First-principles data

According to HSE06, RbY2TlSe4 in P-6m2 has a computed minimum direct band gap of 3.336 eV.